Simulation summary

RPBE//r²SCAN+rVV10 gives the reaction Zr(PMe3)* + 4 F* → ZrF4(PMe3)(g) at the added Zr atom (originally bonded to 6 F) on β-ZrF4(100) with one additional formula unit of ZrF4 (cell area 1.54 nm²) (remark: not checked against measurements; a state may be metastable) a ΔE_des of the etch product of -0.12 eV. r²SCAN+rVV10 with HSE06 band edges gives H_{i} in rhombohedral Bi2Te3 (R-3m) (Δμi = 0 for all elements, relative to the elemental phases) (remark: a lower state may be missing; not checked against measurements) an energy of defect formation with the Fermi level at the gap centre of 0.87 eV and a favored charge state for the Fermi level at the gap center of 1 e. transition-state theory with Eckart tunneling on r²SCAN-D4//ωB97X-D3(BJ) gives the gas-phase reaction CH3CH2OH + SiCl(OSiH3)3 → HCl + Si(OSiH3)3(OCH2CH3) (second reactant: a molecular model of a chloride; surface modeled: silica) (remark: not checked against measurements) a log₁₀ of the rate coefficient in cm³ molecule⁻¹ s⁻¹ at 100 °C in the high-pressure limit of -24.0, a log₁₀ of the rate coefficient in cm³ molecule⁻¹ s⁻¹ at 200 °C in the high-pressure limit of -22.5, a log₁₀ of the rate coefficient in cm³ molecule⁻¹ s⁻¹ at 300 °C in the high-pressure limit of -21.4 and a log₁₀ of the rate coefficient in cm³ molecule⁻¹ s⁻¹ at 400 °C in the high-pressure limit of -20.6. r²SCAN+rVV10 predicts that initially bare Ni(100), after adsorbing 25.0 H per nm² (0.96 nm² cell) (remark: a rebuilt layer, which a real surface needn't reach; its electronic state is in doubt) has an average Bader charge on added H atoms coordinated to 3 Ni of -0.27 e and an average H–Ni distance for added H with 3 bonded Ni neighbours of 1.700 Å. HSE06 predicts that Ni_{i} in alpha-Al2O3 (R-3c) (lowest-energy configuration for each charge state) (remark: the supercell may bias an open shell's anisotropy; not checked against measurements) has a defect level E(+1/0) − Ev, hydrostatic strain with ΔV/V₀ = -1.5% of 6.257 eV, a defect level E(+1/0) − Ev, hydrostatic strain with ΔV/V₀ = +1.5% of 6.185 eV, an ε(+1/0) − E_VBM at -2% biaxial (001) strain of 6.270 eV, an ε(+1/0) − E_VBM at +2% biaxial (001) strain of 5.889 eV, a defect level E(+1/0) − Ev in the most stable orientation, uniaxially stressed along [100] to -1% strain of 6.236 eV and a defect level E(+1/0) − Ev in the most stable orientation, uniaxially stressed along [100] to +1% strain of 6.182 eV. r²SCAN+rVV10 gives antipolar orthorhombic (Pbca) HfO2 with Al on 12.5% of the cation sites and compensating vacancies on 3.12% of the O sites, with the dopants filling adjacent cation planes in turn, normal to the polar phase's c axis (Hf28Al4O62 supercell, cell shape and volume relaxed to zero stress) a unit-cell volume per cation site of 32.06 Å^3. RPBE//r²SCAN+rVV10 predicts that the etch step (*Si)SiCl3 + Cl(g) → *Si• + SiCl4(g) (Cl• breaking the last Si-Si back bond; once the site has reacted with 2 Cl2) on Si0.5Ge0.5(100) 2×1 with a single Cl bonded to each dimer atom (cell area 1.22 nm²) (remark: not checked against measurements; includes the strain of a crowded layer; one random arrangement of the alloy; without the halogen atom's spin-orbit coupling) has an adsorption energy before reaction (negative if bound) of -0.18 eV. r2SCAN gives a Zn atom (bonded to 3 O and 1 H; to 4 O without the defect; 1.71 Å from the defect) at interstitial H (charge -1; as H on metal; nearest metals Zn at 1.6 Å, Zn at 1.7 Å, Zn at 2.5 Å, Zn at 2.9 Å and Zn at 3.1 Å) in low-density amorphous structure of InGaZnO4 at 5.53 grams per cubic centimetre (remark: such values missed their lab check; a learned potential made the glass; usually not the lowest form at this charge; includes a lasting rearrangement of the glass) a ⁶⁷Zn NMR quadrupolar coupling parameter C_Q of 14.4 MHz and a ηQ of 0.46. r²SCAN on HSE06 geometries predicts that the As_{Si}–N_{i} complex in 4H-SiC (4H polytype, charge +1, spin 1/2, on the quasi-cubic site of Si, about C1 symmetry, nucleus: C with 4 Si at 1.86 to 1.89 Å, 2.81 Å from the atom with the most spin) (remark: in a test radical the isotropic part was over 25% off the all-electron value) has a ¹³C Fermi contact term a of 18.6 MHz and a b(¹³C) (where A∥ = a + 2b) of 3.23 MHz. optB86b-vdW on r²SCAN geometries gives Si_{i} migration in Zr (P6_3/mmc) (remark: not checked against measurements; activation energies built on it missed their lab check) a migration energy in the (001) plane of 0.48 eV and a migration barrier in all three dimensions of 0.71 eV. r²SCAN+rVV10 gives MoCl5 adsorbed on clean Ru(0001) (supercell area of 1.01 nm²) a supercell dipole moment change due to adsorption, positive when the positive end points to the vacuum of -0.33 e Å, a work function change ΔΦ on adsorption of 0.55 eV, a zero-point energy (ZPE) contribution to the adsorption energy of 0.02 eV and a ΔS_ads (harmonic, 250 °C, 1 bar) of -201 J/(mol K). r2SCAN gives P at the Σ7 (321)[-111] symmetric tilt grain boundary in fcc Rh (most stable interstitial site, one solute atom per 0.81 nm²) (remark: this method missed its lab check) an E_seg relative to a substitutional site in bulk Rh (negative if bound) of -1.68 eV. r²SCAN+rVV10 gives an inhibitor layer of aniline (bound by aniline → C6H6N* + H*) on clean C54-TiSi2(001) (1.57 nm² slab cell, inhibitor loading 0.6 molecules/nm²) (remark: the slab has a lower form) a fractional coverage based on van der Waals radii of 0.27, a maximum opening diameter of 9.0 Å and a mean vertical distance from the surface to the molecules' topmost atoms of 3.7 Å. transition-state theory on r²SCAN+rVV10 (no better than guessing on published processes) gives the initial uptake of bis(ethylbenzene)molybdenum after the inhibitor aniline (100 Pa; a full layer wherever it stays) on bare TiN(100) versus amorphous Al2O3 with 7.2 OH per nm² (precursor at 10 Pa) (remark: this method missed its lab check on sticking probabilities; first steps on ideal surfaces, not a film's selectivity; one patch of a glass that a learned potential made; the slab has a lower form; this approach missed its lab check on selectivity; uptake on TiN(100) may be too low) a lg of the uptake rate on TiN(100) relative to that on Al2O3, at 150 °C of -39.8. ωB97M-V//ωB97X-D3(BJ) gives the reactant complex of the gas-phase oxidative addition Ru(dmbd)(CO)2 + HCl → RuH(dmbd)Cl(CO)2 (singlet; dmbd: 2,3-dimethylbutadiene) (remark: not checked against measurements) a H_rel (298 K, separated reactants as zero) of -45.2 kJ/mol. B2GP-PLYP-D3(BJ)//ωB97X-D3(BJ) gives gaseous TaF(NH2) (name: amidofluorotantalum) (remark: not checked against measurements; a ground state's spin is unsure; spin-contaminated) a vertical ionization potential of 7.32 eV, an adiabatic ionization potential of 7.18 eV, a vertical first electron affinity of 0.58 eV and an adiabatic electron affinity (EA_a) of 0.73 eV. r²SCAN ΔSCF on r²SCAN+rVV10 geometries gives a surface Hf atom (bonded to 6 O and H; 1.9 Å below the adsorbate-free surface's top heavy atom) beside intact adsorbed B2H6 on OH-terminated m-HfO2(-111) (terminal OH: 2.3 nm⁻², bridging OH: 2.3 nm⁻²) (adsorbed at an areal density of 0.76/nm²) (remark: its lab check passed, but had no case like this; at best metastable, as a reacted form is lower; less sure for a transition metal in a compound) a Hf 4f7/2 binding energy shift relative to the substrate peak of 0.18 eV, a Hf 4f7/2 BE shift from the substrate line (initial-state part only) of 0.13 eV and a Hf 4f7/2 core-level shift from the substrate line (final-state part only) of 0.05 eV. HSE06 predicts that Ti_{Hf} in ZrHfO4 (Pc) (polar orthorhombic phase, Hf and Zr in alternate (001) planes, charge +1, spin 1/2, about C1 symmetry, nucleus: O with 1 Ti at 1.89 Å, 1 Zr at 2.25 Å and 1 Hf at 2.52 Å, 2.29 Å from the atom with the most spin) (remark: a lower, rearranged state exists) has an isotropic ¹⁷O hyperfine constant A_iso of -43.3 MHz, a uniaxial hyperfine constant b of the oxygen-17 nucleus (A∥ = a + 2b) of -58.2 MHz, a ¹⁷O CQ of -5.58 MHz, a quadrupolar asymmetry parameter ηQ of 0.54, a Voronoi atomic spin population ρ of 0.365 electrons and an atomic s spin population ρs (PAW sphere) of 0.008 electrons. PBEsol gives stepped Mo(110) with a single Mo adatom and a close-packed step having Sb at every second edge position (remark: the same calculation in r2SCAN+rVV10 missed its lab check on barriers; the adatom is metastable, as it's lower once it enters or rearranges the surface; the added element's arrangement is assumed) a hop barrier on the terrace at the top of the step of 0.588 eV, a barrier to adatom hopping along the ascending step edge, on the lower terrace side of 0.765 eV, an Ea for step descent by hopping (initial state at the upper step edge) of 3.107 eV, an ES barrier for descent by hopping, E_saddle(step) − E_saddle(terrace) of 2.519 eV, an Eex for descent of the step (from the upper edge) of 1.300 eV and an ES barrier for descent by exchange, E_saddle(step) − E_saddle(terrace) of 0.712 eV. DD-PBE0 predicts that a-In2O3 with interstitial F (site of a twofold-coordinated fluoride anion at charge -1, F–In distances of 2.20 and 2.31 Å, Fermi energy at the conduction band edge, with respect to ½F2) (remark: a learned potential made the glass; not checked against measurements; one site in one model) has a charged-state formation energy (q = -1) of -3.10 eV. r²SCAN+rVV10 predicts that a C atom (bonded to O and W; one of 3 alike) of intact adsorbed W(CO)6 on pristine NiSi(010) in the Pnma setting with b as the smallest lattice parameter (adsorbed at an areal density of 0.89/nm²) (remark: the thin slab distorts; the surface is metastable, as it has a lower form; a bond of the surface opens) has a C–O bond length of 1.14 Å, a C–W bond length of 2.03 Å and a height along the surface normal, measured from the adsorbate-free slab's topmost heavy atom of 3.8 Å. harmonic transition-state theory on r²SCAN+rVV10//rev-vdW-DF2 predicts that the reaction Al(CH3)2Cl2* → Al(CH3)2Cl* + Cl* on Al/Rh-terminated RhAl(110) (remark: the same calculation in rev-vdW-DF2 missed its lab check on barriers; no saddle was found on the path) has a log10 k_fwd (s⁻¹) at 200 °C of 11.6, a log10 k_fwd (s⁻¹) at 300 °C of 11.7, a log10 k_fwd (s⁻¹) at 400 °C of 11.8 and a log₁₀(k_−1/s⁻¹), reverse step, per site with θ = 1 for each reacting adsorbate, T = 300 °C of 8.1. ωB97M(2)//PBE0-D3(BJ) predicts that the gas-phase reaction P(NiPr2)3 → P(NiPr2)2 + NiPr2 (remark: not checked against measurements) has an enthalpy of bond dissociation at 298 K of 248.3 kJ/mol. HSE06//r²SCAN+rVV10 predicts that the reaction OH(surface) + 1/2 Cl2(g) → Cl(surface) + 1/2 O2(g) + 1/2 H2(g) on α-cristobalite SiO2(101) with 4.9 single silanols per nm², after replacing 3.7 OH per nm² by Cl (1.63 nm² cell) (remark: not checked against measurements) has a cumulative average reaction energy up to this coverage, starting from zero of 1.82 eV. r²SCAN-D4//PBE0-D3(BJ) gives the gas-phase reaction Al(CH3)BrCl → Al(CH3)Br + Cl (remark: not checked against measurements) a ΔH_298K of reaction of 485.5 kJ/mol. r²SCAN with a full core hole predicts that an O atom (neighbours In at 2.12 Å (which has 6 O), In at 2.15 Å (5 O), In at 2.27 Å (6 O), In at 2.29 Å (6 O)) in amorphous In-Ga-Zn oxide (In:Ga:Zn = 5:1:3) (defect-free, quenched sample 4, 1 eV broadening, energy scale calibrated to ZnO's measured peak) (remark: such values missed their lab check; a learned potential made the glass) has an O K-edge absorption threshold (taken at a cross-section of 0.25 Mb) of 531.24 eV, an O K-edge XAS centroid (528–548 eV) of 538.50 eV, an E_peak (O K-edge XAS, peak 1 of 2) of 533.3 eV and an energy position of oxygen K-edge XANES peak 2 of 2 of 538.3 eV. binary-encounter-Bethe (BEB) theory on Hartree-Fock orbitals with an ωB97M-V threshold predicts that gaseous Ru(O2CH)3 (name: tris(formato)ruthenium) (remark: not checked against measurements; its ionization threshold is unsure; Hartree-Fock's electronic state may differ from DFT's) has a maximum of the total ionization cross section σ_ion(E) for electron collisions of 17.0 Å² and an electron energy at the ionization cross section maximum of 99 eV. HSE06 predicts that the Sb_{Si}–Si_{i} complex in diamond cubic Si (charge 0, spin 1/2, about Cs symmetry, nucleus: Si with 4 Si at 2.29 to 2.44 Å, part of the defect, 3.05 Å from the atom with the most spin) (remark: the isotropic part lacks core polarization) has a ²⁹Si Fermi contact term of -7.75 MHz and an A_dip(²⁹Si) (A∥ = A_iso + 2A_dip) of -7.99 MHz. scalar-relativistic MP2 predicts that an isolated K⁰–La⁰ atom pair (lowest electronic state obtained, classical binary collision, repulsive part of the potential only, energy in the centre-of-mass frame) (remark: not checked against measurements; less sure, as one determinant describes the pair poorly) has a diffusion cross-section Q⁽¹⁾ at E = 3000 eV of 0.725 Å². ωB97M-V//ωB97X-D3(BJ) predicts that the gas-phase dissociative electron attachment e⁻ + Nb(vinyl)F4 → NbF4 + C2H3⁻ (remark: not checked against measurements) has an Eth (thermochemical, 0 K) of 1.97 eV. r²SCAN+rVV10 gives Ca/Sn co-substituted wurtzite AlN with cation-site fractions of 4.17% Ca and 4.17% Sn (stress-free, Al44Ca2Sn2N48 SQS supercell, one configuration) (remark: this method missed its lab check) a kt² of 7.5 %. ωB97M-V/C-PCM//B3LYP-D4 predicts that the aqueous oxidation of the Si-Si bond of SiH2-SiH2 in the ring SiH2(SiH2)3 (a cluster model of amorphous silicon) by H2O2 (3 further explicit waters, etchant at 1 mol/L, an alternative to the lowest path found, multistep oxidation) (remark: this method missed its lab check) has a Gibbs free energy barrier at 25 °C (largest rise from the reactants or any preceding minimum) of 124.3 kJ/mol.